First-principles data

Formula, System, Method, Remark, Result
gaseous Zr(iPr-amd)2Cl2, "from the crystal with space group P21/c, 8 formula units per primitive cell", rev-vdW-DF2, -, electric dipole moment 5.68 D; mean Zr–Cl bond distance 2.419 Å; mean Zr–N bond distance 2.235 Å
gas-phase conversion of SnCl2 to Sn(OOH)Cl via protonolysis by H2O2 with release of HCl, -, PBE0-D3(BJ)//ωB97X-D3(BJ), -, molar reaction enthalpy Δ_rH at T = 298 K 55.8 kJ/mol
wurtzite GaN, "rhodium dopant on a gallium site (Rh_Ga), charge -1, spin 3/2, about C3v symmetry, nucleus: Rh with 4 N at 2.13 Å, part of the defect and with the most spin", PBEsol on HSE06 geometries, -, Voronoi atomic spin population ρ 1.859 electrons
alpha-Co, "gold–vacancy pair (Au_Co–V_Co), in the lowest form on its migration path", RPBE, a rival form or path lies close; this method missed its lab check, defect relaxation volume 4.2 Å³
N on O's site with added H near the interface of amorphous SiO2 on amorphous InGaZnO4, 1.1 Å into the amorphous InGaZnO4 from interface 2, HISS, one site in one model; a metastable level in HSE06; the passivant doesn't stay bonded at the defect; the defect moves or rebonds away from this site; includes a wider rearrangement of the stack; an unsure charge correction; its depth differs with its charge; the same calculation in HSE06 missed its lab check, +4/+2 trap level above the valence band edge of amorphous InGaZnO4 2.42 eV
4H-SiC, "phosphorus–vacancy complex (P_C–V_C), 4H polytype, charge -1, C1 symmetry, atom: the defect's P, with 4 Si as neighbours", DFT (r2SCAN), the structure may be metastable in r2SCAN, highest single-atom vibrational wavenumber with all other atoms frozen 470 cm⁻¹; Einstein wavenumber along the intermediate principal axis (all other atoms fixed) 451 cm⁻¹; Einstein-oscillator wavenumber ν̃_E for one atom vibrating along its axis of smallest force constant in an otherwise rigid lattice 397 cm⁻¹
"beryllium and silicon co-doped GaN, rocksalt phase, at 4.17% and 4.17% of the cation sites, respectively", "stress-free, one quasi-random Ga44Be2Si2N48 cell", HSE06 on r²SCAN+rVV10 geometries, not checked against measurements, "VBO vs. wurtzite phase, anion-site alignment 0.12 eV; E_CBM − E_CBM(wurtzite), aligned at the anions -1.20 eV"
amorphous In-Ga-Zn-O (In:Ga:Zn = 2:3:1), "O atom (of a hydroxyl; neighbours Ga at 1.90 Å (which has 5 O), In at 2.09 Å (6 O); H at 0.983 Å; 0.98 Å from the defect) at interstitial H (charge +1; as a hydroxyl; nearest metals Ga at 2.5 Å, Ga at 2.6 Å, Ga at 2.6 Å, Zn at 2.7 Å and In at 2.8 Å)", LAK on r²SCAN geometries, such values missed their lab check; a learned potential made the glass, ¹⁷O quadrupole coupling constant (C_Q) 6.43 MHz; EFG tensor asymmetry 0.72